DFT results

We ran HSE06 on a vacancy of Al next to a vacancy of N in wurtzite AlN (P63mc) (net spin 1 μB at charge -1 and 0 μB at charge -2) (remark: such values missed their lab check) and found that its Franck–Condon relaxation energy in charge state -1 after a vertical transition from charge state -2 is 0.85 eV, its dimensionless Huang–Rhys coupling constant S for the defect relaxing in charge state -1 from its charge -2 geometry is 19, its effective vibrational energy ħΩ of the charge -1 state along the -1/-2 configuration coordinate is 37 meV, its Franck–Condon relaxation energy in charge state -2 after a vertical transition from charge state -1 is 1.21 eV, its dimensionless Huang–Rhys coupling constant S for the defect relaxing in charge state -2 from its charge -1 geometry is 24 and its effective vibrational energy ħΩ of the charge -2 state along the -1/-2 configuration coordinate is 45 meV. When a Mn interstitial defect next to a substitutional Ga dopant (Mnᵢ–Ga_Si) in Si (μ_tot(q = +1) = 5 μB, μ_tot(q = 0) = 4 μB) is calculated with r²SCAN (remark: such values missed their lab check), the Franck–Condon relaxation energy in charge state +1 after a vertical transition from charge state 0 is 0.07 eV, the dimensionless Huang–Rhys coupling constant S for the defect relaxing in charge state +1 from its charge 0 geometry is 2.9, the effective vibrational energy ħΩ of the charge +1 state along the +1/0 configuration coordinate is 23 meV, the Franck–Condon relaxation energy in charge state 0 after a vertical transition from charge state +1 is 0.06 eV, the dimensionless Huang–Rhys coupling constant S for the defect relaxing in charge state 0 from its charge +1 geometry is 2.6 and the effective vibrational energy ħΩ of the charge 0 state along the +1/0 configuration coordinate is 23 meV. We ran HISS on a Ga monovacancy next to a Zr substitutional on Ga (V_Ga–Zr_Ga) in beta-Ga₂O₃ (Ga sites: CN = 4 to O, d_avg = 1.84 Å, and CN = 4 to O, d_avg = 1.84 Å, M = 2 μB (q = 0), 1 μB (q = -1)) (remark: it has rearranged away from the named sites; one charge is never the lowest (negative U); such values missed their lab check) and found that its Franck–Condon relaxation energy in charge state 0 after a vertical transition from charge state -1 is 1.44 eV, its dimensionless Huang–Rhys coupling constant S for the defect relaxing in charge state 0 from its charge -1 geometry is 37, its effective vibrational energy ħΩ of the charge 0 state along the 0/-1 configuration coordinate is 34 meV, its Franck–Condon relaxation energy in charge state -1 after a vertical transition from charge state 0 is 1.45 eV, its dimensionless Huang–Rhys coupling constant S for the defect relaxing in charge state -1 from its charge 0 geometry is 35 and its effective vibrational energy ħΩ of the charge -1 state along the 0/-1 configuration coordinate is 37 meV. We ran r²SCAN on a H interstitial defect next to a F substitutional on O (Hᵢ–F_O) in ordered Hf₀.₅Zr₀.₅O₂ (Pc) (on the O sublattice with 1 Hf and 2 Zr neighbours, average bond length 2.11 Å, total magnetization 0 μB for q = 0 and 1 μB for q = -1) (remark: one charge is never the lowest (negative U); such values missed their lab check) and found that its Franck–Condon relaxation energy in charge state 0 after a vertical transition from charge state -1 is 0.96 eV, its dimensionless Huang–Rhys coupling constant S for the defect relaxing in charge state 0 from its charge -1 geometry is 36, its effective vibrational energy ħΩ of the charge 0 state along the 0/-1 configuration coordinate is 21 meV and its effective vibrational energy ħΩ of the charge -1 state along the 0/-1 configuration coordinate is 21 meV. When vanadium (V, which isn't a vacancy) on Si's site next to a vacancy of C in 4H-SiC (P63mc) (on the hexagonal site of C and the hexagonal site of Si, net spin 2 μB at charge +1 and 1 μB at charge 0) is calculated with HISS (remark: the spin is unsure; such values missed their lab check), the Franck–Condon relaxation energy in charge state +1 after a vertical transition from charge state 0 is 0.57 eV, the dimensionless Huang–Rhys coupling constant S for the defect relaxing in charge state +1 from its charge 0 geometry is 13, the effective vibrational energy ħΩ of the charge +1 state along the +1/0 configuration coordinate is 40 meV, the Franck–Condon relaxation energy in charge state 0 after a vertical transition from charge state +1 is 0.56 eV, the dimensionless Huang–Rhys coupling constant S for the defect relaxing in charge state 0 from its charge +1 geometry is 12 and the effective vibrational energy ħΩ of the charge 0 state along the +1/0 configuration coordinate is 41 meV. When a Cu interstitial defect next to a La substitutional on Hf (Cuᵢ–La_Hf) in m-HfO₂ (total magnetization (μB): 0 for q = +2, 1 for q = +1, metastable minimum for q = +1) is calculated with r²SCAN (remark: such values missed their lab check), the Franck–Condon relaxation energy in charge state +2 after a vertical transition from charge state +1 is 0.82 eV, the dimensionless Huang–Rhys coupling constant S for the defect relaxing in charge state +2 from its charge +1 geometry is 18, the effective vibrational energy ħΩ of the charge +2 state along the +2/+1 configuration coordinate is 37 meV, the Franck–Condon relaxation energy in charge state +1 after a vertical transition from charge state +2 is 0.97 eV, the dimensionless Huang–Rhys coupling constant S for the defect relaxing in charge state +1 from its charge +2 geometry is 22 and the effective vibrational energy ħΩ of the charge +1 state along the +2/+1 configuration coordinate is 37 meV. When a C interstitial (Cᵢ) in cubic diamond (C) (total magnetization (μB): 1 for q = -1, 0 for q = -2, metastable minimum for q = -1) is calculated with HSE06 (remark: such values missed their lab check), the Franck–Condon relaxation energy in charge state -1 after a vertical transition from charge state -2 is 0.07 eV, the dimensionless Huang–Rhys coupling constant S for the defect relaxing in charge state -1 from its charge -2 geometry is 0.85, the effective vibrational energy ħΩ of the charge -1 state along the -1/-2 configuration coordinate is 88 meV, the Franck–Condon relaxation energy in charge state -2 after a vertical transition from charge state -1 is 0.07 eV, the dimensionless Huang–Rhys coupling constant S for the defect relaxing in charge state -2 from its charge -1 geometry is 0.83 and the effective vibrational energy ħΩ of the charge -2 state along the -1/-2 configuration coordinate is 88 meV. When a Mn substitutional on Ga next to a Ge substitutional on Ga (Mn_Ga–Ge_Ga) in GaN (μ_tot(q = +2) = 3 μB, μ_tot(q = +1) = 4 μB) is calculated with r²SCAN (remark: the pair isn't bound at some charges; such values missed their lab check), the Franck–Condon relaxation energy in charge state +2 after a vertical transition from charge state +1 is 0.55 eV, the dimensionless Huang–Rhys coupling constant S for the defect relaxing in charge state +2 from its charge +1 geometry is 11, the effective vibrational energy ħΩ of the charge +2 state along the +2/+1 configuration coordinate is 45 meV, the Franck–Condon relaxation energy in charge state +1 after a vertical transition from charge state +2 is 0.64 eV, the dimensionless Huang–Rhys coupling constant S for the defect relaxing in charge state +1 from its charge +2 geometry is 12 and the effective vibrational energy ħΩ of the charge +1 state along the +2/+1 configuration coordinate is 47 meV.